Simulation summary

1. PtSi2 (Fm-3m): TM mean atomic volume 15.8 Å³ per atom
2. CuIrRu8Ni6 (C2/m): DFT (PBEsol) mean atomic volume 12.3 Å³ per atom
3. ZrV3N4 (Pm-3m): DFT (PBEsol) mean atomic volume 9.5 Å³ per atom
4. Ir3Rh (I4/mmm): DFT (PBEsol) mean atomic volume 13.9 Å³ per atom